formula, symmetry, functional, band-gap shift per unit pressure [meV/GPa], calculated volumetric deformation potential of the energy gap [eV], calculated change in the smallest direct energy gap per unit volumetric strain [eV], K [GPa]
Na2C2O4N8·3H2O, C2, r2SCAN, -8.1, 0.18, 0.18, 21.9
cubic potassium hexafluorosilicate, Fm-3m, r2SCAN, 220, -5.43, -5.43, 24.7